Calculated properties

Task: estimate the DD-RSH-CAM result for a Zr atom occupying a Bi lattice site in rhombohedral Bi2Te3 (R-3m, #166) (remark: further charges may be stable).
Answer: charge-state transition level (0/1+) referenced to the VBM 0.72 eV and donor ionization energy (0/1+) 0.00 eV

Task: estimate the DFT-r2SCAN result for the (010) wolframite-type MgMoO4 surface (terminated by 2 O over Mg).
Answer: direction-averaged surface stress (tensile positive) 0.6 N/m

Q: What does DFT-r2SCAN give for the (010) LuSn2 surface (Cmcm, #63) (terminated by Lu over Sn)?
A: The vacuum work function is 3.10 eV.

Task: estimate the DFT-r2SCAN result for Ba3Mn2WO9 (P-3m1, #164).
Answer: net spin moment 0.53 μ_B/atom

Q: What does DFT-HSE06 give for Ge on La's site next to interstitial O in hexagonal La2O3 (P-3m1) (remark: shallow levels aren't counted)?
A: The highest stable charge state is 3 e.

Q: What does DFT-HSE06 give for the (0001) surface of BaMg2(PO4)2 (R-3) (ending in half a plane of Ba over O, from the bulk band edges)?
A: The E_vac − E_CBM is -1.31 eV.

Q: What does DFT-r2SCAN give for Ca diffusing interstitially in bixbyite Sc2O3 (2+ charge state)?
A: The 3D migration barrier is 2.29 eV.

Task: estimate the DFT-r2SCAN result for the (001) surface of KTlO (C2/m) (ending in K over O).
Answer: E_surf 0.29 J m-2

Q: What does DFT-HSE06 give for the (110) CuFe2InSe4 surface (I-42m, #121) (terminated by CuInSe2 over Se, from the bulk band edges)?
A: The E_vac − E_CBM is 4.01 eV.

Task: estimate the r2SCAN with HSE06 band edges result for a N interstitial in Li3AlN2 (Ia-3, #206) (optimal growth conditions for forming the defect).
Answer: formation energy at the VBM for charge state +3 2.45 eV, formation energy at the VBM for charge state +2 2.06 eV, formation energy at the VBM for charge state +1 2.69 eV, formation energy at the VBM for charge state 0 4.28 eV, formation energy at the VBM for charge state -1 7.07 eV and formation energy at the VBM for charge state -2 12.09 eV

Q: What does DFT-r2SCAN give for the (001) surface of Cu4Ga3AlSe8 (P1) (ending in Cu over Se, Cu, Se and Al, from the bulk band edges)?
A: The valence band maximum below the vacuum level is 5.08 eV.

Q: What does DFT-r2SCAN give for the (10-10) Nb4AlC3 MAX phase surface (terminated by Nb2AlC2 over Nb4C2)?
A: The vacuum work function is 4.29 eV.

Task: estimate the r2SCAN with HSE06 band edges result for an O-site vacancy in LiVO2(TeO3) (P212121, #19) (4a site at x = 0.18, y = 0.68, z = 0.08, growth conditions giving the lowest defect formation energy) (remark: further charges may be stable).
Answer: formation energy at the VBM for charge state +2 -3.85 eV, formation energy at the VBM for charge state +1 -1.57 eV and formation energy at the VBM for charge state 0 1.91 eV

Q: What does r2SCAN+rVV10 give for the (10-12) BaMg5Bi4 surface (P-3m1, #164) (terminated by Mg over Mg and Bi, from the bulk band edges)?
A: The E_vac − E_CBM is 3.17 eV.

Q: What does DFT-r2SCAN give for the (110) Cu7Si surface (Fm-3m, #225) (terminated by Cu3Si over 4 Cu and, on the other side, terminated by 4 Cu over Cu3Si)?
A: The mean E_surf is 1.72 J m-2 and the directionally averaged mean tensile surface stress f is 1.4 N/m.

Q: What does DFT-r2SCAN give for the (001) monoclinic LaVO4 surface (terminated by O over 2 O, from the bulk band edges)?
A: The valence band maximum below the vacuum level is 7.80 eV.

Q: What does r2SCAN with HSE06 band edges give for Al on the In site in InAl2P3 (Cc, #9) (optimal growth conditions for forming the defect)?
A: The formation energy at the VBM for charge state 0 is 0.09 eV.

Task: estimate the DFT-r2SCAN result for the (100) surface of Pd3In7 (Im-3m) (ending in half a plane of In over 4 In).
Answer: direction-averaged surface stress (tensile positive) 0.4 N/m

Q: What does DFT-HSE06 give for interstitial Au in K2AuP (Cmcm)?
A: The charge-state transition level (0/1+) referenced to the VBM is 1.46 eV and the donor ionization energy (0/1+) is 0.04 eV.

Q: What does DFT-HSE06 give for a Li atom occupying an Al lattice site complexed with a Zn atom occupying an Al lattice site in wurtzite AlN (P63mc, #186) (remark: another spin is within 0.1 eV)?
A: The spin magnetic moment in the +1 charge state is 2 μ_B and the spin magnetic moment in the 0 charge state is 3 μ_B.

Task: estimate the DFT-HSE06 result for the (10-10) surface of Na6MnTe4 (P63mc) (ending in Na over 2 Na, from the bulk band edges).
Answer: valence band maximum below the vacuum level 4.12 eV

Q: What does DFT-r2SCAN give for the (100) Ba2GaSn3 surface (Cm, #8) (terminated by half a plane of Ba over Sn)?
A: The vacuum work function is 2.21 eV.

Q: What does DFT-HSE06 give for a Cu interstitial in La3Cu3Bi4 (I-43d, #220)?
A: The charge-state transition level (0/1+) referenced to the VBM is 0.54 eV and the donor ionization energy (0/1+) is 0.00 eV.

Task: estimate the DD-RSH-CAM result for Zn on the Te site in ZnBeTe2 (Pmn21, #31) (2a (0, 0.86, 0.23)).
Answer: charge-state transition level (1+/2+) referenced to the VBM 0.64 eV, charge-state transition level (1+/2+) under the CBM 2.24 eV, charge-state transition level (0/1+) referenced to the VBM 1.29 eV, donor ionization energy (0/1+) 1.59 eV, acceptor ionization energy (1-/0) 1.66 eV and charge-state transition level (1-/0) under the CBM 1.21 eV